Simulation summary

With DFT-PBEsol, we obtain for H on O's site in a stack of monoclinic HfO$_{2}$(010) between TiN(001) electrodes (interface 1, 1.8 Å from the electrode's outermost plane, site bonded to 3 Hf and 1 Ti, 9.4×10¹³ /cm²) (remark: one site in one model; only its sign was checked against measurements) an electron Schottky barrier shift (positive if the effective work function rises) of -0.22 eV. Calculations on V_O in the m-HfO$_{2}$(010)/W(110) stack (two W(110) electrodes, O excess of 5.6 nm⁻²) (interface 2, 1.9 Å from the electrode's outermost plane, site bonded to 2 Hf and 1 W, 9.4×10¹³ /cm²) with DFT-HSE06 (remark: one site in one model; only its sign was checked against measurements) yield an electron Schottky barrier shift (positive if the effective work function rises) of -0.11 eV. With DFT-r2SCAN, we obtain for interstitial Cl in a stack of monoclinic ZrO2(010) between TiN(001) electrodes with 5.5 more O per nm² (2.3 Å from the electrode's outer plane at interface 1, 9.2×10¹³ per cm²) (remark: one site in one model; only its sign was checked against measurements) an electron Schottky barrier shift (positive if the effective work function rises) of 0.06 eV. With LAK, we obtain for an O vacancy in a stack of orthorhombic Hf0.5Zr0.5O2 between W(001) electrodes with 6.0 more O per nm² (in orthorhombic Hf$_{0.5}$Zr$_{0.5}$O$_{2}$, 3.9 Å from the outermost electrode plane at interface 2, site coordinated by 2 Hf and 1 Zr, 7.5×10¹³ cm⁻²) (remark: one site in one model; includes a wider rearrangement of the stack; only its sign was checked against measurements) an electron Schottky barrier shift (positive if the effective work function rises) of 0.02 eV.